According to DFT (LDA), CsMg4PAs2 [P4/mmm] (remark: without LO-TO splitting) has a highest optical phonon frequency at Γ of 324 cm⁻¹.
At the DFT-PBEsol level, TaRuCoZn [F-43m] shows a ΔEf of -0.30 eV atom⁻¹.